| Compound | Symmetry | Case | Theory | Remark | Surface energy [J/m²] |
|---|---|---|---|---|---|
| CaAg2GeF8 | Cmmm | (010) surface, 11.4 Å film | r²SCAN | - | 0.11 |
| Al4InAsSb4 (11-20) | R3m, No. 160 | 8.7 Å slab | MS1 | doubtful: it includes the strain energy of another functional's geometry | 0.56 |
| NaPSe3 | C2/m | (010) surface, 11.5 Å film | r²SCAN | - | 0.21 |
| magnesium scandium sulfide (MgScS2) | R-3m, No. 166 | (11-20) surface, 5.4 Å slab | r²SCAN+rVV10 | - | 1.25 |
| ordered AlP0.5As0.5 (100) | Pmn21, No. 31 | 7.9 Å slab | PET-OMAD-S (machine-learned potential) | - | 0.81 |
| platinum antimonide (Pt3Sb2) | Ibam, No. 72 | (110) surface, 16.7 Å slab | r²SCAN | - | 1.39 |
| Hf4NbZn5 | P4/mmm | (101) surface, 9.8 Å film | PBEsol | - | 2.08 |
| Sc4FeBi | C2/c | (001) surface, 5.2 Å film | HSE06 | doubtful: it includes the strain energy of another functional's geometry | 1.25 |
| Ir2CuAl4 | R-3m | (0001) surface, 13.3 Å film | r²SCAN | - | 1.63 |
| MgLaNi2Si2 | P-3m1 | (11-20) surface, 8.2 Å film | WC | doubtful: it includes the strain energy of another functional's geometry | 1.58 |
| intermetallic TiAg4 (100) | I4/m, No. 87 | 6.4 Å slab | vdW-DF-cx | doubtful: it includes the strain energy of another functional's geometry | 2.01 |
| molybdenum nickel arsenide (MoNiAs) | P-62m, No. 189 | (10-10) surface, 5.2 Å slab | HSE06 | doubtful: it includes the strain energy of another functional's geometry | 1.95 |
| lead cadmium tin selenide (Pb2CdSnSe4) | R3m, No. 160 | (11-20) surface, 8.4 Å slab | PET-OMAD-S (machine-learned potential) | - | 0.29 |
| intermetallic MoRu2Ni (100) | Imm2, No. 44 | 5.4 Å slab | PBEsol | - | 3.08 |
| Au3Ag | I4/mmm | (100) surface, 4.1 Å film | HISS | doubtful: it includes the strain energy of another functional's geometry | 1.02 |
| intermetallic CaAg2Zn2 (100) | I4/mmm, No. 139 | 8.2 Å slab | vdW-DF3-opt1 | doubtful: it includes the strain energy of another functional's geometry | 0.96 |
| gallium aluminum sulfide (GaAlS3) | Pnma, No. 62 | (010) surface, 7.1 Å slab | r²SCAN | - | 0.46 |
| hafnium iridium germanide (HfIrGe) | Pnma, No. 62 | (100) surface, 12.9 Å slab | PBEsol | - | 2.21 |
| ScAcTeO6 (11-20) | P312, No. 149 | 10.7 Å slab | r²SCAN | - | 1.30 |
| intermetallic Ir2Ni (001) | Pnma, No. 62 | 11.8 Å slab | HSE06 | doubtful: it includes the strain energy of another functional's geometry | 2.65 |
| cadmium zinc telluride (Cd2ZnTe3) | Cc, No. 9 | (010) surface, 20.2 Å slab | vdW-DF2 | doubtful: it includes the strain energy of another functional's geometry | 0.26 |
| intermetallic Sc4RhPd3 (110) | P4/mmm, No. 123 | 6.8 Å slab | LDA | doubtful: it includes the strain energy of another functional's geometry | 1.64 |
| hafnium palladium copper silicide (HfPdCuSi2) | I-4m2, No. 119 | (100) surface, 3.8 Å slab | HSE12s | doubtful: it includes the strain energy of another functional's geometry | 1.92 |
| zirconium titanium oxide (Zr2TiO6) | P42/mnm, No. 136 | (100) surface, 9.5 Å slab | PBEsol | - | 1.03 |